Calculated properties

Compound & Space group & System & Method & Remark & Result & measured \\
\hline
δ′-Ti2N & #141 & biaxially strained by +1.6% in the (001) plane, cell otherwise fixed & PBE & - & electronic density of states near the Fermi level (within about 0.2 eV) 0.471 states/eV per atom; total energy per atom referenced to zero strain 9.323 meV atom⁻¹; direction-averaged in-plane stress σip (positive for tension) 7.185 GPa & - \\
Ga3Li & #221 & - & r2SCAN & - & electronic density of states near the Fermi level (within about 0.2 eV) 0.314 states/eV per atom & - \\
Ta2Nb3N5 & #12 & at 2 GPa & PBEsol & - & electronic density of states near the Fermi level (within about 0.2 eV) 0.396 states/eV per atom & - \\
VCoB2 & #119 & - & r2SCAN & - & electronic density of states near the Fermi level (within about 0.2 eV) 0.432 states/eV per atom & - \\
hcp Sc & #194 & at 3 GPa & revPBE & - & electronic density of states near the Fermi level (within about 0.2 eV) 1.960 states/eV per atom; average electron speed at the Fermi level 2.362 10⁵ m/s & - \\
WMo5 & C2/m & +2% biaxial strain in the (100) plane & WC & - & electronic density of states near the Fermi level (within about 0.2 eV) 0.597 states/eV per atom & - \\
FeNi5 & #164 & at 8 GPa & r2SCAN & - & electronic density of states near the Fermi level (within about 0.2 eV) 1.126 states/eV per atom; spin polarisation near the Fermi level -75.12 %; highest spin moment of any atom 3.004 μB & - \\
BiRuFe2O6 & #146 & at 5 GPa & PBEsol & not the ground state & electronic density of states near the Fermi level (within about 0.2 eV) 0.618 states/eV per atom; spin polarisation near the Fermi level -68.20 %; highest spin moment of any atom 3.471 μB & - \\
YPd2Si2 & I4/mmm & - & BLYP & - & electronic density of states near the Fermi level (within about 0.2 eV) 0.458 states/eV per atom & - \\
ZrNb2MoN4 & P-3m1 & +1% biaxial strain in the (11-20) plane & PBEsol & - & electronic density of states near the Fermi level (within about 0.2 eV) 0.368 states/eV per atom; total energy per atom referenced to zero strain 3.944 meV atom⁻¹; direction-averaged in-plane stress σip (positive for tension) 6.277 GPa & - \\
PdNb2S3Se3 & #8 & - & vdW-DF2 & - & electronic density of states near the Fermi level (within about 0.2 eV) 0.162 states/eV per atom & - \\
Pb2TiNbO6 & #123 & at 10 GPa & PBE & - & electronic density of states near the Fermi level (within about 0.2 eV) 0.251 states/eV per atom & - \\
Zr2Ga & I4/mcm & on the lattice of Zr2Ni & PBE & - & electronic density of states near the Fermi level (within about 0.2 eV) 0.795 states/eV per atom & - \\
NaCl-type GaTe & - & - & LDA & - & electronic density of states near the Fermi level (within about 0.2 eV) 0.372 states/eV per atom & - \\
CoMnAs2 & #31 & at 16 GPa & LDA & - & electronic density of states near the Fermi level (within about 0.2 eV) 0.778 states/eV per atom; spin polarisation near the Fermi level -42.79 %; highest spin moment of any atom 0.803 μB & - \\
HfVSi2 & #47 & - & PBEsol & - & electronic density of states near the Fermi level (within about 0.2 eV) 0.733 states/eV per atom; average electron speed at the Fermi level 3.824 10⁵ m/s & - \\
Fe2PtNi & #65 & ε_[001] = -1%, uniaxial & PBE & - & electronic density of states near the Fermi level (within about 0.2 eV) 0.634 states/eV per atom; average electron speed at the Fermi level 4.261 10⁵ m/s; spin polarisation near the Fermi level -45.32 %; highest spin moment of any atom 2.744 μB; total energy per atom referenced to zero strain 1.299 meV atom⁻¹; uniaxial tensile stress (negative in compression) -3.287 GPa & - \\
Sr2TiNbO6 & #123 & (110) in-plane biaxial strain of -1.6% & WC & - & electronic density of states near the Fermi level (within about 0.2 eV) 0.203 states/eV per atom; total energy per atom referenced to zero strain 8.926 meV atom⁻¹; direction-averaged in-plane stress σip (positive for tension) -7.360 GPa & - \\
TiMo2NbSi4 & #25 & - & PBEsol & - & electronic density of states near the Fermi level (within about 0.2 eV) 0.509 states/eV per atom & - \\
In2FeF4 & #139 & - & PBEsol & - & electronic density of states near the Fermi level (within about 0.2 eV) 0.737 states/eV per atom; spin polarisation near the Fermi level -97.09 %; highest spin moment of any atom 3.380 μB & - \\
Ru2PtNi & #10 & at 12 GPa & PBEsol & - & electronic density of states near the Fermi level (within about 0.2 eV) 1.459 states/eV per atom; average electron speed at the Fermi level 3.136 10⁵ m/s & - \\
CoFe & #166 & - & optB88-vdW & - & electronic density of states near the Fermi level (within about 0.2 eV) 1.203 states/eV per atom; average electron speed at the Fermi level 2.786 10⁵ m/s; spin polarisation near the Fermi level -46.58 %; highest spin moment of any atom 2.429 μB; energy relative to the Amm2 phase 60.45 meV atom⁻¹ & CoFe (Pm-3m): ordered moment = 2.9 μB (for Fe, ordered alloy, neutron diffraction and magnetometer) \\
SnZrWSe6 & #156 & - & rev-vdW-DF2 & - & electronic density of states near the Fermi level (within about 0.2 eV) 0.240 states/eV per atom & - \\
ZnGeSb2 & #160 & - & PBE & - & electronic density of states near the Fermi level (within about 0.2 eV) 0.233 states/eV per atom; average electron speed at the Fermi level 4.988 10⁵ m/s & - \\